Simulation summary

DFT-r2SCAN gives C on N's site in ScAl7N8 [Cm] (an ordered alloy, on the 4b site with 3 Al + 1 Sc neighbours at a mean 1.91 Å) a Bader charge on C for defect charge state q = +5 of 0.41 e, a Bader charge on C for defect charge state q = +4 of -0.22 e, a Bader charge on C for defect charge state q = +3 of -0.80 e, a Bader charge on C for defect charge state q = 0 of -2.29 e and a Bader charge on C for defect charge state q = -1 of -2.81 e.
DFT-r2SCAN predicts that an ordered alloy with Ge on 1 of 32 Si sites in Si [Fd-3m] (neutral Si31Ge cell of symmetry I-43m, in shear on (111) along [11-2], other stresses relaxed) has a min. Si-Ge distance at max. stress (neighbors defined at zero strain) of 2.39 Å, a max. Si-Ge interatomic distance at max. stress (zero-strain neighbor list) of 2.49 Å, a minimum Si–Si distance at maximum stress among atoms that are neighbors in the unstrained crystal of 2.33 Å and a longest Si–Si bond length at peak stress (bonds as defined in the unstrained crystal) of 2.43 Å.
ωB97M-V/SMD//B3LYP-D4 with no outer waters predicts that aqueous [Cr(H3SiO4)(H2O)5]²⁺ (octahedral, quartet, ligand bound by 1 O, protonated at O ×3; ligand, in any protonation state: silicate) has a WBI(Cr–O_ligand) of 0.60, a lowest Cr–OH2 Wiberg bond index of 0.29 and a largest Cr–water Wiberg bond order of 0.35.
harmonic transition-state theory on RPBE//rev-vdW-DF2 gives the surface reaction C2H4* → 2 CH2* over the Si-terminated (112) plane of tetragonal WSi2 a log10 of the rate constant of the forward reaction in s⁻¹ at 200 °C of -4.7, a log10 of the rate constant of the forward reaction in s⁻¹ at 300 °C of -1.5, a log10 of the rate constant of the forward reaction in s⁻¹ at 400 °C of 0.8 and a log10 of the reactive sticking probability at 300 °C of -12.3.
transition-state theory on HSE06-D3(BJ)//r²SCAN+rVV10 predicts that the reaction O-SiH2I* + NH2 → O-SiHI* + NH3 (hydrogen abstraction by a radical; following O-H* + SiH2I2 → O-SiH2I* + HI; the grafted Si is bonded to one O of the surface) on OH-terminated α-cristobalite SiO2(101) with 4.9 OH nm⁻² as single silanols (1.63 nm² supercell) (remark: not checked against measurements; depends by tenths of an eV on whether the radical is hydrogen-bonded; depends on whether the radical takes a hydrogen bond) has a log10 of the first-order rate constant in s⁻¹ for barrier crossing from the adsorbed state at 100 °C of 10.6, a log10 of the first-order rate constant in s⁻¹ for barrier crossing from the adsorbed state at 200 °C of 10.8, a log10 of the first-order rate constant in s⁻¹ for barrier crossing from the adsorbed state at 300 °C of 11.0 and a log10 of the first-order rate constant in s⁻¹ for barrier crossing from the adsorbed state at 400 °C of 11.1.
DFT-r2SCAN predicts that germanium-doped Hf0.5Zr0.5O2 in the polar Pca2_1 phase, Ge on 6.25% of cation sites (film orientation (111), biaxial strain +2%, one Hf15Zr15Ge2O64 SQS, switching path: uniform, polar ↔ spacer layer swap) (remark: the same calculation in r2SCAN+rVV10 missed its lab check; another path to the same state is lower; real films switch at far lower fields) has an ideal coercive field from the steepest point of the switching energy profile, forward of 5.1 MV/cm and an intrinsic coercive field from max. dE/dP along the path, backward switching of 5.1 MV/cm.
ωB97M-V//ωB97X-D3(BJ) gives the gas-phase dissociative ionization e⁻ + RuMeF → RuF⁺ + CH3 + 2 e⁻ (remark: not checked against measurements) a thermodynamic threshold (T = 0 K) of 10.65 eV.
ωB97M-V//ωB97X-D3(BJ) predicts that gaseous InMe2(dmae) (name: (2-dimethylaminoethoxo)dimethylindium) has an O 2p character of the vertically ionized orbital of 63 %, a C 2p character of the vertically ionized orbital of 22 %, a H 1s character of the vertically ionized orbital of 10 % and a √⟨r²⟩ of the orbital emptied upon vertical ionization of 1.9 Å.
r²SCAN+rVV10 predicts that monoclinic (P21/c) ZrO2 with Sr on 6.25% of the cation sites and compensating vacancies on 3.12% of the O sites (clamped to the polar phase's (001) plane at -2% biaxial strain, in its own lowest orientation, one quasi-random Zr30Sr2O62 cell) (remark: not checked against measurements) has a mean strain-clamped static permittivity, electronic plus ionic of 20.2, a static relative permittivity perpendicular to the film plane, strain held fixed, long axis along the normal and twofold axis lying in the plane of 17.2, an orientationally averaged ε∞ of 4.78, a smallest eigenvalue of the static εr tensor at zero strain change of 17.2, an ε2^S (static, ε1^S ≤ ε2^S ≤ ε3^S, principal values) of 20.2 and a greatest principal value of the static relative permittivity tensor at zero strain change of 23.1.
r²SCAN+rVV10//rev-vdW-DF2 predicts that CH3C(CH)(O)C(CH)CH2 adsorbed on the Ru(10-11) surface (remark: the same calculation in rev-vdW-DF2 missed its lab check) has a ΔE_form with CH4, H2O and H2 gases as the energy reference of 5.22 eV.
r²SCAN ΔSCF on HSE06 geometries gives the mean line of the regular Al atoms inside the amorphous Al2O3 in a stack of Al2O3 on GaAs(001) with As termination (remark: one small model of the interface) an Al 2p line position on the binding-energy scale (GaAs VBM at zero, calibrated to one measured line) of 75.87 eV.
HSE06 (partly with r²SCAN force constants) + T-matrix and Boltzmann transport gives aluminum-site silicon in AlSb (aluminum antimonide) (defects of charge +1 at 1 × 10²⁰ cm⁻³, no scattering by free electrons or holes) (remark: the same calculation in r2SCAN missed its lab check on dopants that give free carriers; the defect's scattering is probably a little low) a κ_lat at room temperature with the defect modeled as a pure force-constant perturbation of 51.0 W m-1 K-1.